Calculated properties

B6Rh12Sr (space group No. 166); r²SCAN; ρλ product along the least favorable axis: 14.7 ×10⁻¹⁶ Ω m²
Al2Au3La (space group No. 65); r²SCAN; ρλ product along the least favorable axis: 14.4 ×10⁻¹⁶ Ω m²
Er3Ga5 (space group No. 62); r²SCAN; ρλ product along the least favorable axis: 33.5 ×10⁻¹⁶ Ω m²
As2SiZr6 (space group No. 189); r²SCAN; ρλ product along the least favorable axis: 46.9 ×10⁻¹⁶ Ω m²
La3Pd3Au (space group C2/m); r²SCAN; ρλ product along the least favorable axis: 19.6 ×10⁻¹⁶ Ω m²
La3IrPd (space group C2/m); r²SCAN; ρλ product along the least favorable axis: 29.2 ×10⁻¹⁶ Ω m²
Au3GeLa2 (space group No. 69); r²SCAN; ρλ product along the least favorable axis: 27.6 ×10⁻¹⁶ Ω m²
PPtTb (space group No. 187); r²SCAN; ρλ product along the least favorable axis: 19.5 ×10⁻¹⁶ Ω m²
MoNb4Ta3 (space group No. 123); r²SCAN; ρλ product along the least favorable axis: 6.81 ×10⁻¹⁶ Ω m²
Fe5Mn5Si6 (space group No. 38); r²SCAN; ρλ product along the least favorable axis: 27.0 ×10⁻¹⁶ Ω m²; degree of transport spin polarisation: 74 %
IrLa3PtRhSn3 (space group No. 174); r²SCAN; ρλ product along the least favorable axis: 31.2 ×10⁻¹⁶ Ω m²
CeRhSi3 (space group No. 107); r²SCAN; ρλ product along the least favorable axis: 29.4 ×10⁻¹⁶ Ω m²
IrNi2Y6 (space group No. 71); r²SCAN; ρλ product along the least favorable axis: 46.1 ×10⁻¹⁶ Ω m²
C2Cr3Ge (space group No. 194); r²SCAN; ρλ product along the least favorable axis: 20.3 ×10⁻¹⁶ Ω m²; degree of transport spin polarisation: -11 %
Co2Sn3 (space group C2/c); r²SCAN; ρλ product along the least favorable axis: 91.9 ×10⁻¹⁶ Ω m²
Mg2PtSr (space group No. 63); r²SCAN; ρλ product along the least favorable axis: 26.7 ×10⁻¹⁶ Ω m²